sapphire (alumina), substitutional silicon impurity at the aluminum site neighboring a substitutional chlorine impurity at the oxygen site, charge -1, spin 1/2, about C1 symmetry, nucleus: Al with 6 O at 1.87 to 2.21 Å, 2.48 Å from the atom with the most spin / HSE06 / ²⁷Al quadrupolar coupling constant 0.78 MHz / asymmetry parameter of the electric-field-gradient (EFG) tensor 0.74 / ∫(ρ↑ − ρ↓) dV over the atom's Voronoi cell 0.049 electrons / spin-up minus spin-down s occupation in the atom's PAW sphere 0.010 electrons / p-orbital spin population in the atom's PAW sphere 0.011 electrons / d-orbital spin population in the atom's PAW sphere 0.005 electrons
wurtzite aluminum nitride [#186], substitutional hafnium impurity at the aluminum site neighboring a substitutional carbon impurity at the nitrogen site, charge -1, spin 1/2, about Cs symmetry, nucleus: Al with 4 N at 1.85 to 1.90 Å, 3.2 Å from the atom with the most spin, mean of 2 alike / r²SCAN on HSE06 geometries / ²⁷Al quadrupolar coupling constant 2.21 MHz / ∫(ρ↑ − ρ↓) dV over the atom's Voronoi cell 0.008 electrons
hexagonal lanthanum oxide, substitutional germanium impurity at the lanthanum site neighboring a substitutional aluminum impurity at the lanthanum site, charge 0, spin 1/2, about C1 symmetry, nucleus: Al with 4 O at 1.77 to 1.86 Å, part of the defect, 3.21 Å from the atom with the most spin / r²SCAN on HSE06 geometries (remark: this charge is never the stable one) / ²⁷Al quadrupolar coupling constant 10.5 MHz / ∫(ρ↑ − ρ↓) dV over the atom's Voronoi cell 0.005 electrons